Calculated properties

At the PW91 level, AgAuNi4Sn4 (space group Pm) (remark: doubtful: it includes the strain energy of another functional's geometry) shows a formation energy from the elements of -0.02 eV per atom.